DFT results

Crystal & Symmetry & Case & Method & Remark & Result \\
\hline
NaLi2As & R3m & - & PET-OMat-S (machine-learned potential) & - & elastic stiffness coefficient c44 7.23 GPa; ν_VRH 0.203; longitudinal sound speed in the polycrystalline material 4.453 km s⁻¹; shear sound speed (polycrystalline) 2.717 km s⁻¹; Debye temperature from elastic constants 322.4 K \\
cubic double perovskite Sr2AlTaO6 & - & +2% (110) biaxial strain & v2-sregTM & - & calculated direct gap Eg,dir 3.606 eV \\
gamma-CsPbI3 & Pnma & -2.4% [100] uniaxial strain & r2SCAN+rVV10 & - & strain-induced change in total energy 1.047 meV atom⁻¹; tension-positive uniaxial stress -0.319 GPa \\
ScAlO3 & R-3 & - & r2SCAN & - & CBM effective mass 2.63 m_0 \\
ordered Mg0.25Zn0.75S & P-43m & (001) in-plane biaxial strain of -4.5%, no out-of-plane cell relaxation & r2SCAN & - & average nearest-neighbor distance 2.282 Å; minimum first-shell coordination distance d_min of S 2.273 Å; longest center-to-vertex distance in the S coordination polyhedron 2.345 Å \\
NbAu & Pmma & in the NbPt lattice & LDA & doubtful & mean Fermi velocity ⟨vF⟩ 4.363 10⁵ m/s \\
Pt5AlGa & P4/mmm & - & PBEsol & - & formation enthalpy -0.5 eV/atom \\
Ti2C & P-31m & - & r2SCAN & - & mean density of states in a window of roughly ±0.2 eV centred on EF 0.982 states/eV per atom \\
Al4TeSeS2 & R3m & - & r2SCAN+D3(BJ) & - & volume per atom 25 A^3/atom \\
La2InCu & Fm-3m & in the La2AgCu lattice & HSE06 & - & mean density of states in a window of roughly ±0.2 eV centred on EF 0.760 states/eV per atom; mean Fermi velocity ⟨vF⟩ 2.876 10⁵ m/s \\
MgAlInS4 & P222 & - & r2SCAN+D3(BJ) & - & volume per atom 23 A^3/atom \\
Ba3Sc2O6 & I4/mmm & - & PBEsol & - & CBM effective mass 1.09 m_0 \\